Relaxed structures from a DFT study of Ru substituting for Co at the coincidence interface of Si-terminated CoSi2(111) with N-terminated WC-type TaN(0001)

They can include metastable forms and reference structures, such as a clean host or a free molecule. Learned potentials proposed many of the starting structures, and made any amorphous part.

A periodic cell (Co34N48RuSi70Ta36), relaxed in r2SCAN with the first 45 atoms held:
189
Lattice="9.3964 3.255 0 -7.5171 6.51 0 -0.7754 0.2275 25.0582" pbc="T T T"
Ta 1.243 6.477 20.294
Ta -1.62 7.061 20.345
Ta -4.402 7.584 20.32
Ta 0.317 9.251 20.282
Ta 0.34 1.654 20.4
Ta -2.516 2.176 20.389
Ta 5.021 3.206 20.403
Ta 2.19 3.766 20.399
Ta -0.641 4.386 20.411
Ta -3.502 4.877 20.402
Ta -6.312 5.417 20.385
Ta 4.037 5.917 20.4
N -1.221 1.073 21.616
N 5.325 4.849 21.649
N 1.466 8.096 21.562
N -2.223 3.815 21.657
N -5.101 4.271 21.656
N -0.349 6.086 21.668
N -5.903 7.038 21.727
N -1.121 8.677 21.718
N 3.455 2.626 21.77
N 0.604 3.313 21.799
N 2.375 5.402 21.755
N -3.159 6.54 21.75
Si 0.085 7.573 22.545
Si -4.241 7.507 22.83
Si 1.646 4.193 22.98
Si -0.588 0.895 23.198
Si -2.207 4.074 23.346
Si 5.314 4.475 23.313
Si 3.679 7.435 23.266
Co -2.213 6.383 23.612
Co -6.064 6.495 23.664
Co 6.92 2.899 23.793
Co 3.489 3.047 23.754
Co 1.75 6.306 23.801
Co -0.223 3.015 23.899
Co -4.011 3.235 24.411
Si -0.274 5.268 24.539
Si -4.089 5.486 24.519
Si 1.522 8.485 24.531
Si -2.158 1.924 24.7
Si 1.625 2.029 24.684
Si 3.479 5.184 24.723
Si -2.314 8.387 24.719
Si -1.379 6.018 0.982
Si 2.345 6.038 1.029
Si -5.209 6.057 0.988
Si 0.414 9.245 1.043
Si 0.473 2.766 1.106
Si 4.207 2.781 1.091
Si 6.071 5.914 1.453
Co -3.287 4.901 1.691
Co 0.462 4.946 1.777
Co 2.329 8.212 1.76
Co -1.4 1.624 1.898
Co 2.353 1.662 1.862
Co 4.161 4.908 1.931
Co -1.458 8.154 1.864
Si 0.487 0.58 2.649
Si -1.388 3.846 2.624
Si -3.316 7.053 2.612
Si 0.461 7.105 2.566
Si 4.182 7.135 2.617
Si 2.293 3.825 2.655
Si 6.079 3.778 2.695
Si -3.291 4.902 4.076
Si 0.46 4.903 4.107
Si 2.353 8.196 4.101
Si -1.43 1.625 4.191
Si 2.327 1.657 4.156
Si 4.185 4.909 4.207
Si -1.442 8.172 4.158
Co 0.483 7.093 4.831
Co -1.414 3.792 4.913
Co -3.328 7.067 4.894
Co 4.234 7.115 4.901
Co 0.468 0.58 4.965
Co 2.307 3.805 4.959
Co 6.056 3.83 4.978
Si -1.403 6.004 5.522
Si 2.344 6.013 5.62
Si 0.448 9.248 5.636
Si 4.193 2.729 5.733
Si -5.193 6.001 5.732
Si 6.085 5.996 5.729
Si 0.458 2.72 5.771
Si 0.519 7.123 7.112
Si -1.393 3.741 7.184
Si 2.341 3.758 7.23
Si -3.341 7.13 7.164
Si 4.195 7.079 7.178
Si 0.458 0.579 7.261
Si 6.04 3.835 7.255
Co -1.375 6.031 7.751
Co 2.391 5.955 7.906
Co 0.43 9.271 7.917
Co 4.173 2.706 8.118
Co -3.341 2.755 8.12
Co -5.199 5.981 8.122
Co 0.465 2.717 8.232
Si -3.208 4.976 8.311
Si 0.463 4.971 8.449
Si -1.44 8.107 8.707
Si 2.261 8.091 8.735
Si -1.461 1.612 8.826
Si 2.354 1.611 8.943
Si 4.173 4.848 8.864
Si -1.488 5.814 10.009
Si 0.305 9.214 10.11
Si 2.263 5.725 10.18
Si 4.217 2.606 10.423
Co -3.482 4.732 10.41
Si 6.012 5.713 10.365
Si -5.422 5.987 10.383
Si 0.47 2.252 10.5
Co 0.345 4.441 10.559
Co -1.331 7.937 11.031
Co -1.522 1.408 11.193
Ru 1.875 7.867 11.152
Co 4.122 4.896 11.329
Co 2.455 1.497 11.539
Si -1.703 3.745 11.57
Si -3.215 6.654 11.571
Si 4.184 7.153 11.626
Si 0.145 6.293 11.707
Si 6.001 3.613 11.976
Si 1.882 3.822 12.206
Si -7.459 6.651 12.306
N 5.283 4.775 13.141
N -1.282 8.751 13.107
N -1.22 1.058 13.174
N 3.215 2.716 13.194
N -2.142 3.814 13.242
N 2.437 5.265 13.242
N -6.046 7.093 13.195
N 1.592 8.269 13.234
N -5.034 4.302 13.281
N -0.316 5.986 13.312
N -3.142 6.476 13.266
N 0.643 3.297 13.384
Ta -2.527 2.16 14.498
Ta 4.926 3.214 14.524
Ta -3.463 4.863 14.528
Ta 4.053 5.908 14.515
Ta 1.269 6.544 14.519
Ta -1.593 7.086 14.52
Ta -4.441 7.591 14.515
Ta 0.267 9.226 14.541
Ta 0.287 1.674 14.607
Ta -0.639 4.36 14.581
Ta -6.252 5.416 14.576
Ta 2.164 3.784 14.708
N -1.288 1.095 16.024
N -2.216 3.786 16.016
N -5.026 4.314 16.016
N 5.297 4.866 16.005
N -0.324 5.984 16.012
N -3.154 6.503 15.997
N -5.976 7.059 16.037
N 1.554 8.143 16.013
N -1.288 8.684 16.005
N 3.424 2.684 16.058
N 0.594 3.261 16.1
N 2.499 5.438 16.051
Ta 1.234 6.511 17.439
Ta -1.592 7.05 17.436
Ta 0.29 9.227 17.432
Ta 0.287 1.629 17.487
Ta -2.532 2.172 17.457
Ta 4.993 3.251 17.46
Ta 2.174 3.794 17.509
Ta -0.658 4.344 17.482
Ta -3.469 4.872 17.458
Ta -6.281 5.418 17.457
Ta 4.059 5.96 17.466
Ta -4.405 7.581 17.451
N 1.549 8.135 18.847
N -1.265 1.105 18.886
N 3.441 2.704 18.905
N 0.604 3.268 18.93
N -2.219 3.807 18.92
N -5.044 4.327 18.91
N 5.31 4.866 18.913
N 2.493 5.41 18.895
N -0.344 5.977 18.873
N -3.158 6.494 18.881
N -5.978 7.043 18.9
N -1.271 8.675 18.867

A periodic cell (Co34N48RuSi70Ta36), relaxed in r2SCAN with the first 45 atoms held:
189
Lattice="9.3964 3.255 0 -7.5171 6.51 0 -0.7754 0.2275 25.0582" pbc="T T T"
Ta 1.243 6.477 20.294
Ta -1.62 7.061 20.345
Ta -4.402 7.584 20.32
Ta 0.317 9.251 20.282
Ta 0.34 1.654 20.4
Ta -2.516 2.176 20.389
Ta 5.021 3.206 20.403
Ta 2.19 3.766 20.399
Ta -0.641 4.386 20.411
Ta -3.502 4.877 20.402
Ta -6.312 5.417 20.385
Ta 4.037 5.917 20.4
N -1.221 1.073 21.616
N 5.325 4.849 21.649
N 1.466 8.096 21.562
N -2.223 3.815 21.657
N -5.101 4.271 21.656
N -0.349 6.086 21.668
N -5.903 7.038 21.727
N -1.121 8.677 21.718
N 3.455 2.626 21.77
N 0.604 3.313 21.799
N 2.375 5.402 21.755
N -3.159 6.54 21.75
Si 0.085 7.573 22.545
Si -4.241 7.507 22.83
Si 1.646 4.193 22.98
Si -0.588 0.895 23.198
Si -2.207 4.074 23.346
Si 5.314 4.475 23.313
Si 3.679 7.435 23.266
Co -2.213 6.383 23.612
Co -6.064 6.495 23.664
Co 6.92 2.899 23.793
Co 3.489 3.047 23.754
Co 1.75 6.306 23.801
Co -0.223 3.015 23.899
Co -4.011 3.235 24.411
Si -0.274 5.268 24.539
Si -4.089 5.486 24.519
Si 1.522 8.485 24.531
Si -2.158 1.924 24.7
Si 1.625 2.029 24.684
Si 3.479 5.184 24.723
Si -2.314 8.387 24.719
Si -1.389 6.031 0.985
Si -5.217 6.07 0.99
Si 2.337 6.053 1.031
Si 0.405 9.258 1.047
Si 0.466 2.783 1.105
Si 4.199 2.793 1.092
Si 6.057 5.935 1.456
Co -3.299 4.921 1.696
Co 0.452 4.964 1.78
Co 2.319 8.228 1.764
Co -1.412 1.644 1.895
Co 2.342 1.677 1.866
Co 4.151 4.923 1.934
Co -1.467 8.168 1.869
Si -1.402 3.867 2.624
Si -3.327 7.074 2.62
Si 0.452 7.124 2.575
Si 4.168 7.153 2.623
Si 0.472 0.6 2.653
Si 2.28 3.845 2.656
Si 6.07 3.797 2.697
Si -3.316 4.936 4.079
Si 0.437 4.937 4.111
Si 2.334 8.226 4.11
Si -1.446 1.66 4.192
Si 2.305 1.691 4.165
Si 4.168 4.941 4.212
Si -1.457 8.207 4.167
Co 0.467 7.129 4.845
Co -1.445 3.828 4.909
Co -3.35 7.103 4.905
Co 4.213 7.146 4.906
Co 0.442 0.614 4.972
Co 2.282 3.844 4.957
Co 6.047 3.868 4.98
Si -1.423 6.036 5.52
Si 4.173 2.775 5.72
Si -5.221 6.039 5.739
Si 2.325 6.045 5.65
Si 6.061 6.031 5.745
Si 0.428 9.29 5.674
Si 0.429 2.763 5.77
Si 0.486 7.174 7.124
Si -1.441 3.796 7.181
Si 2.309 3.83 7.233
Si 4.168 7.124 7.179
Si -3.397 7.201 7.181
Si 0.422 0.629 7.277
Si 6.044 3.888 7.258
Co -1.43 6.098 7.744
Co 2.356 6.037 7.952
Co 0.413 9.293 7.977
Co 4.163 2.797 8.075
Co -5.246 6.022 8.123
Co -3.377 2.803 8.158
Co 0.411 2.79 8.2
Si -3.248 5.034 8.311
Si 0.419 5.043 8.422
Si -1.478 8.169 8.73
Si 2.235 8.143 8.815
Si -1.496 1.635 8.853
Si 2.327 1.692 8.94
Si 4.122 4.92 8.875
Si -1.538 5.903 10.015
Si 2.203 5.87 10.227
Si 0.329 9.162 10.195
Si 4.227 2.756 10.336
Co -3.528 4.741 10.403
Si 5.958 5.724 10.407
Si -5.481 6.036 10.381
Si 0.369 2.354 10.464
Co 0.256 4.57 10.528
Co -1.455 8.017 11.064
Co -1.55 1.412 11.197
Co 1.966 7.94 11.169
Co 4.022 4.961 11.44
Ru 2.492 1.689 11.486
Si -1.728 3.772 11.557
Si -3.252 6.614 11.598
Si 4.14 7.205 11.628
Si 0.153 6.486 11.666
Si 5.991 3.637 11.989
Si 1.665 3.995 12.143
Si -7.473 6.614 12.289
N -1.289 8.741 13.1
N -1.217 1.052 13.174
N -2.136 3.811 13.24
N 5.275 4.762 13.156
N 2.45 5.25 13.186
N -6.082 7.075 13.227
N 1.602 8.243 13.156
N 3.308 2.662 13.299
N -5.03 4.305 13.284
N -0.287 6.017 13.267
N -3.145 6.448 13.287
N 0.644 3.291 13.379
Ta -2.52 2.153 14.501
Ta 4.942 3.202 14.546
Ta -3.457 4.843 14.537
Ta 4.058 5.9 14.513
Ta 1.276 6.536 14.512
Ta -1.583 7.072 14.516
Ta -4.435 7.567 14.536
Ta 0.277 9.21 14.522
Ta 0.284 1.667 14.607
Ta -0.632 4.368 14.568
Ta -6.258 5.402 14.568
Ta 2.187 3.77 14.684
N -1.285 1.088 16.02
N -2.207 3.781 16.015
N -5.025 4.306 16.015
N 5.304 4.863 16.011
N 2.505 5.427 16.04
N -0.318 5.98 16.006
N -3.149 6.493 16.006
N -5.981 7.049 16.042
N 1.556 8.134 16.006
N -1.277 8.673 16.007
N 3.43 2.676 16.063
N 0.602 3.26 16.089
Ta 1.238 6.505 17.434
Ta -1.587 7.044 17.435
Ta 0.294 9.221 17.428
Ta 0.289 1.627 17.483
Ta -2.527 2.167 17.457
Ta 4.998 3.246 17.464
Ta 2.177 3.79 17.503
Ta -0.653 4.34 17.477
Ta -3.466 4.866 17.461
Ta -6.28 5.412 17.456
Ta 4.061 5.954 17.465
Ta -4.404 7.575 17.456
N 1.55 8.131 18.845
N -1.262 1.102 18.884
N 3.442 2.702 18.906
N 0.607 3.267 18.928
N -2.216 3.805 18.919
N -5.043 4.324 18.91
N 5.312 4.863 18.913
N 2.494 5.407 18.893
N -0.341 5.974 18.871
N -3.156 6.49 18.883
N -5.978 7.04 18.899
N -1.268 8.671 18.867

A periodic cell (Co34N48RuSi70Ta36), relaxed in r2SCAN with the first 45 atoms held:
189
Lattice="9.3964 3.255 0 -7.5171 6.51 0 -0.7754 0.2275 25.0582" pbc="T T T"
Ta 1.243 6.477 20.294
Ta -1.62 7.061 20.345
Ta -4.402 7.584 20.32
Ta 0.317 9.251 20.282
Ta 0.34 1.654 20.4
Ta -2.516 2.176 20.389
Ta 5.021 3.206 20.403
Ta 2.19 3.766 20.399
Ta -0.641 4.386 20.411
Ta -3.502 4.877 20.402
Ta -6.312 5.417 20.385
Ta 4.037 5.917 20.4
N -1.221 1.073 21.616
N 5.325 4.849 21.649
N 1.466 8.096 21.562
N -2.223 3.815 21.657
N -5.101 4.271 21.656
N -0.349 6.086 21.668
N -5.903 7.038 21.727
N -1.121 8.677 21.718
N 3.455 2.626 21.77
N 0.604 3.313 21.799
N 2.375 5.402 21.755
N -3.159 6.54 21.75
Si 0.085 7.573 22.545
Si -4.241 7.507 22.83
Si 1.646 4.193 22.98
Si -0.588 0.895 23.198
Si -2.207 4.074 23.346
Si 5.314 4.475 23.313
Si 3.679 7.435 23.266
Co -2.213 6.383 23.612
Co -6.064 6.495 23.664
Co 6.92 2.899 23.793
Co 3.489 3.047 23.754
Co 1.75 6.306 23.801
Co -0.223 3.015 23.899
Co -4.011 3.235 24.411
Si -0.274 5.268 24.539
Si -4.089 5.486 24.519
Si 1.522 8.485 24.531
Si -2.158 1.924 24.7
Si 1.625 2.029 24.684
Si 3.479 5.184 24.723
Si -2.314 8.387 24.719
Si -5.21 6.043 0.991
Si -1.381 6.005 0.982
Si 2.344 6.021 1.032
Si 0.413 9.23 1.046
Si 0.475 2.75 1.109
Si 4.207 2.766 1.093
Si 6.073 5.893 1.452
Co -3.29 4.881 1.689
Co 0.46 4.932 1.783
Co 2.326 8.193 1.762
Co -1.396 1.605 1.9
Co 2.353 1.645 1.864
Co 4.16 4.89 1.934
Co -1.458 8.133 1.868
Si -1.389 3.826 2.625
Si -3.316 7.029 2.62
Si 0.459 7.088 2.58
Si 4.179 7.115 2.618
Si 0.488 0.557 2.653
Si 2.293 3.806 2.662
Si 6.081 3.756 2.695
Si -3.294 4.864 4.081
Si 0.458 4.872 4.118
Si 2.345 8.158 4.107
Si -1.424 1.586 4.194
Si 2.33 1.622 4.161
Si 4.187 4.87 4.212
Si -1.439 8.127 4.166
Co -1.413 3.755 4.913
Co -3.329 7.024 4.904
Co 0.484 7.053 4.858
Co 4.219 7.073 4.9
Co 0.471 0.535 4.969
Co 2.307 3.775 4.966
Co 6.066 3.786 4.972
Si -1.404 5.96 5.553
Si 4.195 2.691 5.722
Si -5.19 5.951 5.747
Si 2.341 5.968 5.673
Si 6.078 5.957 5.706
Si 0.449 9.208 5.671
Si 0.463 2.678 5.756
Si 0.503 7.07 7.146
Si 0.458 0.49 7.245
Si -1.38 3.694 7.182
Si 2.336 3.743 7.235
Si 6.06 3.77 7.244
Si 4.176 7.012 7.179
Si -3.32 7.069 7.165
Co -1.375 5.971 7.802
Co 2.352 5.929 7.991
Co 0.44 9.201 7.971
Co 4.193 2.675 8.085
Co 6.049 5.953 8.068
Co 0.482 2.622 8.199
Co -5.195 5.899 8.157
Si -3.201 4.9 8.319
Si 0.45 4.896 8.538
Si -1.435 8.08 8.732
Si 2.421 1.549 8.819
Si -1.482 1.564 8.789
Si 2.241 8.048 8.823
Si 4.152 4.815 8.854
Si -1.524 5.83 10.055
Si 0.336 9.175 10.195
Si 5.997 5.718 10.297
Si 2.245 5.791 10.274
Si 0.572 1.926 10.355
Si 4.193 2.614 10.397
Co -3.575 4.773 10.42
Si -5.513 5.958 10.413
Ru 0.294 4.178 10.755
Co -1.396 7.97 11.041
Co -1.478 1.496 11.142
Co 1.932 7.888 11.176
Co 4.149 4.877 11.259
Co 2.434 1.462 11.543
Si -1.918 3.79 11.612
Si -3.259 6.666 11.582
Si 4.115 7.125 11.641
Si 0.189 6.437 11.69
Si 6.039 3.644 11.97
Si 2.131 3.853 12.247
Si -7.492 6.586 12.287
N -1.212 1.081 13.142
N 5.294 4.778 13.14
N -1.281 8.763 13.096
N 3.249 2.737 13.21
N -6.066 7.101 13.16
N 1.593 8.247 13.165
N 0.666 3.351 13.298
N -2.183 3.832 13.285
N -5.039 4.297 13.284
N 2.462 5.299 13.296
N -0.29 6.021 13.282
N -3.152 6.488 13.273
Ta -2.524 2.162 14.508
Ta 4.937 3.218 14.528
Ta -3.474 4.874 14.547
Ta 4.061 5.92 14.538
Ta 1.28 6.553 14.528
Ta -1.588 7.089 14.508
Ta -4.447 7.594 14.52
Ta 0.275 9.233 14.519
Ta 0.287 1.696 14.564
Ta -0.631 4.379 14.557
Ta -6.255 5.424 14.559
Ta 2.162 3.794 14.715
N -1.282 1.101 16.012
N -2.216 3.796 16.015
N -5.03 4.323 16.021
N 5.304 4.868 16.011
N -0.322 5.991 16.006
N -3.156 6.514 15.997
N -5.978 7.067 16.024
N 1.556 8.153 16.006
N -1.281 8.688 15.996
N 3.426 2.69 16.061
N 0.588 3.27 16.085
N 2.502 5.442 16.063
Ta 1.234 6.517 17.44
Ta -1.59 7.054 17.433
Ta 0.293 9.233 17.425
Ta 0.287 1.634 17.475
Ta -2.528 2.176 17.457
Ta 4.996 3.253 17.461
Ta 2.173 3.797 17.511
Ta -0.658 4.35 17.475
Ta -3.469 4.878 17.462
Ta -6.282 5.425 17.453
Ta 4.06 5.963 17.473
Ta -4.407 7.586 17.451
N 1.55 8.139 18.845
N -1.262 1.107 18.882
N 3.442 2.706 18.905
N 0.603 3.27 18.927
N -2.217 3.809 18.918
N -5.045 4.331 18.911
N 5.312 4.867 18.914
N 2.493 5.412 18.896
N -0.344 5.979 18.87
N -3.157 6.497 18.881
N -5.98 7.047 18.896
N -1.269 8.677 18.865

A periodic cell (Co34N48RuSi70Ta36), relaxed in r2SCAN with the first 45 atoms held:
189
Lattice="9.3964 3.255 0 -7.5171 6.51 0 -0.7754 0.2275 25.0582" pbc="T T T"
Ta 1.243 6.477 20.294
Ta -1.62 7.061 20.345
Ta -4.402 7.584 20.32
Ta 0.317 9.251 20.282
Ta 0.34 1.654 20.4
Ta -2.516 2.176 20.389
Ta 5.021 3.206 20.403
Ta 2.19 3.766 20.399
Ta -0.641 4.386 20.411
Ta -3.502 4.877 20.402
Ta -6.312 5.417 20.385
Ta 4.037 5.917 20.4
N -1.221 1.073 21.616
N 5.325 4.849 21.649
N 1.466 8.096 21.562
N -2.223 3.815 21.657
N -5.101 4.271 21.656
N -0.349 6.086 21.668
N -5.903 7.038 21.727
N -1.121 8.677 21.718
N 3.455 2.626 21.77
N 0.604 3.313 21.799
N 2.375 5.402 21.755
N -3.159 6.54 21.75
Si 0.085 7.573 22.545
Si -4.241 7.507 22.83
Si 1.646 4.193 22.98
Si -0.588 0.895 23.198
Si -2.207 4.074 23.346
Si 5.314 4.475 23.313
Si 3.679 7.435 23.266
Co -2.213 6.383 23.612
Co -6.064 6.495 23.664
Co 6.92 2.899 23.793
Co 3.489 3.047 23.754
Co 1.75 6.306 23.801
Co -0.223 3.015 23.899
Co -4.011 3.235 24.411
Si -0.274 5.268 24.539
Si -4.089 5.486 24.519
Si 1.522 8.485 24.531
Si -2.158 1.924 24.7
Si 1.625 2.029 24.684
Si 3.479 5.184 24.723
Si -2.314 8.387 24.719
Si -1.389 6.03 0.984
Si -5.216 6.07 0.991
Si 2.338 6.053 1.031
Si 0.404 9.258 1.047
Si 0.465 2.782 1.106
Si 4.198 2.793 1.092
Si 6.057 5.933 1.456
Co -3.298 4.919 1.697
Co 0.452 4.964 1.779
Co 2.32 8.228 1.764
Co -1.412 1.642 1.899
Co 2.341 1.677 1.866
Co 4.151 4.922 1.936
Co -1.469 8.168 1.868
Si -1.401 3.865 2.626
Si -3.329 7.073 2.621
Si 0.451 7.124 2.571
Si 4.168 7.153 2.623
Si 0.472 0.599 2.656
Si 2.279 3.844 2.658
Si 6.068 3.796 2.702
Si -3.312 4.932 4.081
Si 0.438 4.938 4.11
Si 2.332 8.227 4.11
Si -1.449 1.655 4.197
Si 2.304 1.69 4.164
Si 4.167 4.943 4.216
Si -1.464 8.205 4.167
Co 0.46 7.132 4.838
Co -1.438 3.825 4.913
Co -3.354 7.098 4.907
Co 4.213 7.15 4.908
Co 0.443 0.613 4.978
Co 2.281 3.843 4.96
Co 6.04 3.861 4.989
Si -1.423 6.035 5.521
Si 2.321 6.049 5.633
Si 4.167 2.77 5.728
Si 6.06 6.028 5.739
Si 0.425 9.289 5.677
Si 0.433 2.759 5.778
Si -5.223 6.035 5.752
Si 0.478 7.178 7.119
Si -1.434 3.787 7.184
Si 2.31 3.833 7.233
Si 4.162 7.122 7.186
Si -3.39 7.184 7.174
Si 0.42 0.62 7.276
Si 6.024 3.879 7.276
Co -1.425 6.093 7.748
Co 2.339 6.04 7.921
Co 0.409 9.295 7.982
Co -3.377 2.802 8.133
Co 4.139 2.765 8.094
Co 0.418 2.78 8.226
Co -5.243 6.023 8.162
Si -3.242 5.024 8.303
Si 0.421 5.036 8.426
Si -1.479 8.17 8.73
Si 2.231 8.139 8.816
Si -1.493 1.64 8.857
Si 2.311 1.683 8.93
Si 4.104 4.915 8.874
Si -1.565 5.926 10.025
Si 2.118 5.881 10.179
Si 0.315 9.173 10.198
Si 4.179 2.68 10.368
Co -3.542 4.782 10.397
Si 5.976 5.736 10.375
Si -5.481 6.09 10.411
Si 0.443 2.346 10.506
Co 0.199 4.552 10.525
Co -1.464 8.026 11.062
Co -1.521 1.427 11.196
Co 1.954 7.945 11.172
Ru 3.936 4.948 11.437
Co 2.485 1.659 11.535
Si -1.766 3.794 11.567
Si -3.291 6.683 11.599
Si 4.154 7.271 11.626
Si 0.143 6.476 11.663
Si 6.031 3.642 11.997
Si 1.679 3.899 12.124
Si -7.462 6.627 12.286
N 1.611 8.247 13.149
N -1.284 8.743 13.104
N -1.218 1.052 13.174
N -2.148 3.811 13.25
N 5.318 4.753 13.195
N 2.444 5.245 13.177
N -6.064 7.088 13.203
N 3.281 2.662 13.263
N -5.023 4.312 13.29
N -0.29 6.016 13.267
N -3.153 6.457 13.28
N 0.634 3.287 13.381
Ta -2.515 2.154 14.516
Ta 4.939 3.198 14.547
Ta -3.454 4.85 14.541
Ta 4.06 5.902 14.518
Ta 1.273 6.533 14.509
Ta -1.584 7.071 14.514
Ta -4.438 7.574 14.524
Ta 0.281 9.207 14.523
Ta 0.287 1.665 14.604
Ta -0.632 4.367 14.569
Ta -6.257 5.405 14.563
Ta 2.182 3.772 14.677
N -1.282 1.086 16.023
N -2.207 3.783 16.02
N -5.025 4.308 16.014
N 5.304 4.862 16.013
N 2.505 5.427 16.036
N -0.318 5.981 16.005
N -3.149 6.495 16.005
N -5.978 7.05 16.039
N 1.557 8.134 16.003
N -1.277 8.673 16.006
N 3.426 2.676 16.058
N 0.601 3.259 16.088
Ta 1.238 6.505 17.432
Ta -1.587 7.044 17.435
Ta 0.294 9.221 17.428
Ta 0.29 1.626 17.483
Ta -2.527 2.167 17.461
Ta 4.997 3.245 17.463
Ta 2.177 3.789 17.5
Ta -0.653 4.341 17.478
Ta -3.466 4.867 17.462
Ta -6.28 5.413 17.454
Ta 4.061 5.954 17.465
Ta -4.404 7.575 17.453
N 1.551 8.131 18.845
N -1.261 1.102 18.885
N 3.442 2.702 18.905
N 0.608 3.267 18.927
N -2.216 3.805 18.92
N -5.043 4.324 18.91
N 5.312 4.863 18.913
N 2.494 5.407 18.893
N -0.341 5.974 18.871
N -3.156 6.491 18.882
N -5.978 7.04 18.899
N -1.268 8.671 18.867

A slab (Co34N48RuSi70Ta36), relaxed in r2SCAN with the first 45 atoms held:
189
Lattice="9.3964 3.255 0 -7.5171 6.51 0 0 0 36.38" pbc="T T F"
Ta 7.834 2.741 13.385
Ta 1.243 6.477 13.397
Ta -1.62 7.061 13.447
Ta -4.402 7.584 13.423
Ta 0.34 1.654 13.502
Ta 5.021 3.206 13.506
Ta 2.19 3.766 13.502
Ta -0.641 4.386 13.514
Ta -3.502 4.877 13.504
Ta 6.88 5.431 13.491
Ta 4.037 5.917 13.502
Ta 3.084 8.672 13.487
N -1.221 1.073 14.719
N 1.466 8.096 14.665
N -2.223 3.815 14.759
N 5.325 4.849 14.752
N -0.349 6.086 14.77
N -5.903 7.038 14.83
N 4.295 7.526 14.759
N -1.121 8.677 14.821
N 3.455 2.626 14.873
N 0.604 3.313 14.901
N 2.375 5.402 14.858
N -3.159 6.54 14.853
Si 0.085 7.573 15.648
Si -4.241 7.507 15.932
Si 1.646 4.193 16.083
Si -0.588 0.895 16.301
Si -2.207 4.074 16.448
Si 5.314 4.475 16.415
Si 3.679 7.435 16.369
Co -2.213 6.383 16.715
Co -6.064 6.495 16.767
Co 6.92 2.899 16.895
Co 3.489 3.047 16.857
Co 1.75 6.306 16.904
Co -0.223 3.015 17.001
Co 5.385 6.49 17.513
Si -0.274 5.268 17.642
Si -4.089 5.486 17.621
Si 1.522 8.485 17.634
Si -2.158 1.924 17.802
Si 5.203 1.877 17.822
Si 1.625 2.029 17.787
Si 3.479 5.184 17.825
N 1.542 0.548 6.513
N 6.242 2.172 6.504
N 3.427 2.716 6.516
N 0.609 3.262 6.521
N -2.211 3.803 6.524
N 8.124 4.349 6.513
N 5.307 4.886 6.523
N 2.492 5.427 6.514
N -0.333 5.969 6.507
N -3.156 6.51 6.512
N 4.364 7.598 6.52
N 1.545 8.142 6.5
Ta 3.112 1.078 7.578
Ta 0.295 1.626 7.587
Ta 7.812 2.709 7.565
Ta 4.995 3.249 7.584
Ta 2.177 3.792 7.588
Ta -0.644 4.336 7.591
Ta -3.465 4.875 7.592
Ta 6.874 5.423 7.594
Ta 4.058 5.961 7.593
Ta 1.237 6.503 7.567
Ta -1.587 7.045 7.571
Ta 3.113 8.674 7.578
N 1.546 0.539 9.144
N 6.243 2.166 9.133
N 3.429 2.708 9.148
N 8.127 4.347 9.145
N 2.493 5.413 9.145
N -0.334 5.957 9.137
N -3.154 6.499 9.143
N 1.551 8.132 9.128
N 0.609 3.253 9.155
N -2.212 3.794 9.158
N 5.308 4.878 9.156
N 4.368 7.585 9.152
Ta 7.815 2.714 10.536
Ta 1.236 6.502 10.54
Ta -1.587 7.046 10.549
Ta 3.113 1.078 10.553
Ta 0.297 1.63 10.57
Ta 4.996 3.251 10.568
Ta 2.177 3.79 10.571
Ta -0.647 4.336 10.576
Ta -3.468 4.873 10.576
Ta 6.873 5.427 10.578
Ta 4.056 5.958 10.578
Ta 3.114 8.673 10.558
N 1.54 0.534 12.001
N -1.255 1.105 11.991
N 6.249 2.165 11.976
N 3.439 2.707 12.006
N 0.612 3.267 12.024
N -2.214 3.808 12.03
N 5.311 4.867 12.024
N 2.49 5.401 11.996
N -0.342 5.971 11.979
N -3.158 6.495 11.992
N 4.35 7.582 12.02
N 1.55 8.13 11.952
Si -2.167 6.247 19.149
Si 3.428 3.007 19.25
Si 7.142 2.963 19.21
Si -5.998 6.284 19.152
Si 1.558 6.266 19.192
Si -0.305 3 19.267
Si 5.277 6.139 19.614
Co -4.083 5.124 19.861
Co 1.534 8.434 19.932
Co 1.574 1.888 20.032
Co 5.275 1.866 20.04
Co -0.324 5.18 19.955
Co 3.374 5.131 20.096
Co 7.211 5.118 20.058
Si -0.299 0.806 20.795
Si -2.176 4.083 20.782
Si 1.505 4.053 20.816
Si -4.1 7.277 20.79
Si -0.33 7.33 20.775
Si 3.384 7.355 20.783
Si 5.298 4.002 20.852
Si 1.547 1.882 22.339
Si 5.299 1.872 22.346
Si -4.092 5.137 22.258
Si -0.334 5.152 22.299
Si 1.542 8.405 22.286
Si 3.409 5.132 22.379
Si 7.18 5.129 22.361
Co -0.335 0.793 23.085
Co 5.293 4.045 23.123
Co -2.219 4.061 23.066
Co 1.526 4.052 23.105
Co -4.095 7.281 23.077
Co -0.323 7.313 23.07
Co 3.425 7.328 23.069
Si 7.183 2.962 23.85
Si -2.205 6.221 23.832
Si 1.547 6.23 23.841
Si 5.299 6.23 23.837
Si 3.408 2.947 23.861
Si -0.348 2.964 23.855
Si -5.979 6.224 23.856
Si -0.337 0.791 25.392
Si -2.208 4.04 25.379
Si 1.541 4.04 25.403
Si 5.293 4.034 25.413
Si -4.098 7.298 25.387
Si -0.332 7.299 25.378
Si 3.422 7.313 25.382
Co 7.183 2.955 26.148
Co -2.215 6.211 26.131
Co 1.548 6.213 26.139
Co 5.302 6.214 26.139
Co -0.326 2.949 26.162
Co 3.404 2.943 26.17
Co -5.976 6.232 26.165
Si 5.301 1.864 26.928
Si -4.093 5.127 26.919
Si -0.331 5.129 26.922
Si 3.422 5.127 26.926
Si 7.179 5.124 26.927
Si 1.543 8.381 26.927
Si 1.539 1.871 27.016
Si -0.377 2.984 28.436
Si 3.46 2.974 28.445
Si 7.181 2.957 28.441
Si -5.982 6.17 28.444
Si -2.219 6.211 28.432
Si 1.546 6.207 28.436
Si 5.303 6.211 28.442
Co 5.315 1.869 29.218
Co -4.101 5.114 29.208
Co -0.346 5.135 29.213
Co 3.44 5.125 29.218
Co 7.175 5.136 29.219
Co 1.537 8.36 29.217
Ru 1.535 1.876 29.488
Si 5.324 4.038 29.873
Si -2.228 4.057 29.869
Si -0.337 7.291 29.876
Si 3.417 7.275 29.867
Si -0.463 0.7 29.963
Si 1.546 4.192 29.963
Si -3.973 7.221 29.954
